r²SCAN with semicore states predicts that an O atom (bonded to 1 Ga and 3 Zn at 1.88 to 2.04 Å) in InGaZnO4 in a low-density amorphous state at 5.24 g/cm³ (defect-free, quenched sample 1) (remark: such values missed their lab check; a learned potential made the glass; the sign means little, as η is near 1) has a quadrupole coupling C_Q of ¹⁷O of 1.92 MHz.